DFT results

crystal & system & method & remark & result \\
\hline
amorphous In-Ga-Zn oxide (In:Ga:Zn = 1:2:1) & O atom (bonded to 1 In, 1 Ga and 1 Zn; 3.58 Å from the defect) at interstitial H (charge -1; as a hydroxyl; nearest metals Ga at 2.3 Å, In at 2.5 Å, Ga at 2.6 Å, In at 2.8 Å and Ga at 2.9 Å) & LAK on r2SCAN geometries & such values missed their lab check; a learned potential made the glass; it may ionize in a larger cell; metals trap two of the electrons, and in HSE06 such forms are almost never as stable as charge +1; includes a lasting rearrangement of the glass & C_Q(¹⁷O) 4.15 MHz \\
isolated neutral H–Ir atom pair & most stable electronic state found, E = 0 for the dissociated atoms & scalar-relativistic Hartree-Fock & not checked against measurements & pair potential V(r) at r = 0.07 Å 8347.3 eV; pair potential V(r) at r = 0.1 Å 4750.8 eV; pair potential V(r) at r = 0.125 Å 3248.6 eV; pair potential V(r) at r = 0.15 Å 2321.6 eV; pair potential V(r) at r = 0.2 Å 1287.9 eV; pair potential V(r) at r = 0.25 Å 783.7 eV \\
amorphous In2O3 & O atom (bonded to 3 In at 2.10 to 2.14 Å), melt-quench model no. 2, without defects & LAK on r2SCAN geometries & such values missed their lab check; a learned potential made the glass & C_Q(¹⁷O) 4.62 MHz \\
underdense amorphous InGaZnO4 of density 5.24 g/cm³ & In atom (bonded to 5 O; 3.97 Å from the defect) at an O vacancy (charge +2; the missing O was bonded to 2 Ga and 1 Zn; nearest metals Zn at 2.3 Å, Ga at 2.5 Å, Ga at 2.7 Å, In at 3.3 Å and Ga at 3.8 Å) & LAK on r2SCAN geometries & such values missed their lab check, which had only other elements; a learned potential made the glass; includes a lasting rearrangement of the glass & ¹¹⁵In C_Q 157 MHz \\
gas-phase dissociative electron attachment e⁻ + ZnMe(OEt) → ZnMe⁻ + OEt & - & CCSD(T)//ωB97X-D3(BJ) & not checked against measurements; a structure keeps a stray imaginary mode & thermodynamic threshold (T = 0 K) 3.07 eV \\
H-terminated Si(001)-(2×1) & band of the wag of GeH2 bonded to two Si (mixed with the twist of GeH2 bonded to two Si; one mode per cell) at the reacting site before the step H* + H* → H2(g) (with both atoms from the first of two neighbouring top atoms that aren't dimerised (SiH-H and GeH-H); each site atom also has an outer H), simulation cell of 2.4 nm² & r2SCAN+rVV10 & - & band composition (share of the assigned motion) 76 % \\
hydroxylated ZrO2(-111) in the monoclinic phase, with 4.5 bridging OH/nm² & H2O adsorbed on a full inhibitor layer of bis(dimethylamino)dimethylsilane (bound by SiMe2(NMe2)2 + H* → SiC4H12N* + C2H7N; 2.3 per nm²), supercell area of 1.33 nm² & transition-state theory on optB88-vdW//r2SCAN+rVV10 & r2SCAN+rVV10 missed its lab check on layers' densities and losses & Arrhenius activation energy of molecular desorption at 250 °C 0.86 eV; log10 of the rate constant for non-dissociative desorption in s⁻¹ at 150 °C 6.4; log10 of the rate constant for non-dissociative desorption in s⁻¹ at 250 °C 8.3; log10 of the rate constant for non-dissociative desorption in s⁻¹ at 350 °C 9.7; log10 of the rate constant for non-dissociative desorption in s⁻¹ at 450 °C 10.6 \\
WO(NH2)⁻ formation by electron attachment to gas-phase WO2(NH2) with loss of a neutral oxygen atom & - & CCSD(T)//ωB97X-D3(BJ) & not checked against measurements; a ground state's spin is unsure & thermodynamic threshold (T = 0 K) 6.19 eV \\
gaseous diethylzinc (ZnEt2) & Zn atom (bonded to 2 C), isolated molecule & RPBE ΔSCF on r2SCAN+rVV10 geometries & its lab check passed, but lacked some of these elements; its calibration, in a metal, may not carry over & Zn 2p3/2 ionization potential (IP, relative to vacuum, aligned to one experimental line) 1028.28 eV \\
ethylenediamine-assisted hydrolysis of the Si–N bond in the silicon nitride cluster model Si(OH)3-NHSiH3 in aqueous solution & extra explicit waters: 3, etchant: 1 M, mechanism: associative & ωB97M-V/SMD//B3LYP-D4 & this method missed its lab check & ΔEel(separated reactants → product complex) -80.5 kJ/mol \\
Ni(cyclo[CCHCHCHCH])Cp adsorbed on Ni/Si-terminated NiSi(111) & - & optB88-vdW//rev-vdW-DF2 & the same calculation in rev-vdW-DF2 missed its lab check & formation energy w.r.t. Ni(s) + CH4(g) + H2(g) 9.71 eV \\
La-doped wurtzite Al0.75Sc0.25N with La on 16.7% of cation sites & (0001) film, +1% biaxial strain, Al28Sc12La8N48 SQS cell, homogeneous polarization switching via the h-BN-like structure & HSE06 on r2SCAN+rVV10 geometries & not checked against measurements & ferroelectric switching barrier 262.8 meV per formula unit \\
4H-carborundum & complex formed by a nitrogen interstitial and an oxygen interstitial, 4H polytype, charge 0, spin 1/2, about Cs symmetry, nucleus: O with 1 C at 1.36 Å and 3 Si at 1.81 to 2.10 Å, part of the defect, 2.11 Å from the atom with the most spin & DD-PBE0 on HSE06 geometries & this charge is never the stable one & ¹⁷O hyperfine coupling (Axx + Ayy + Azz)/3 -5.33 MHz; A_dip(¹⁷O) (A∥ = A_iso + 2A_dip) -15.4 MHz; ¹⁷O nuclear quadrupole coupling e²Qq/h -7.59 MHz; integrated spin magnetization in the atom's Voronoi volume 0.080 electrons \\
dissociation of adsorbed C2H2 into 2 adsorbed CH on Rh(111) at a B precoverage of 23.8 nm⁻² & A = 1.01 nm² & rev-vdW-DF2 & not checked against measurements; the surface itself rearranges; the layer rearranges into a lower form than its reference; the layer has a lower arrangement that the search missed & reaction energy with each species adsorbed separately -0.26 eV \\
zinc-blende Si0.5Ge0.5 & silicon self-interstitial, chemically ordered alloy, total spin moment of 1 μ_B in the +1 charge state and 0 μ_B in the 0 charge state & HSE06 + one-dimensional multiphonon theory & one charge is never the lowest (negative U); one vibration describes it poorly; such values missed their lab check badly, and real capture can be far faster & hole-capture cross section of the 0 charge state at 300 K, direct multiphonon process 3.5e-15 cm²; hole-capture cross section of the 0 charge state at 150 K, direct multiphonon process 1.3e-15 cm²; hole-capture cross section of the 0 charge state at 450 K, direct multiphonon process 4.2e-15 cm²; Cp (300 K, direct multiphonon capture, defect charge q = 0 before capture) 6e-08 cm³/s; activation energy of the hole capture cross section near 300 K for charge state 0 0.02 eV \\
amorphous In-Ga-Zn oxide (In:Ga:Zn = 4:2:3) & In atom (bonded to 4 O; to 5 O without the defect; 2.38 Å from the defect) at an O vacancy holding one H (charge -1; as H on metal; the missing O was bonded to 3 In and 1 Zn; nearest metals In at 1.9 Å, In at 2.2 Å, In at 2.2 Å, In at 2.4 Å and Zn at 2.9 Å) & r2SCAN & such values missed their lab check, which had only other elements; a learned potential made the glass; it may ionize in a larger cell; metals trap two of the electrons, and in HSE06 such forms are almost never as stable as charge +1 & ¹¹⁵In C_Q 167 MHz; EFG asymmetry parameter η 0.84 \\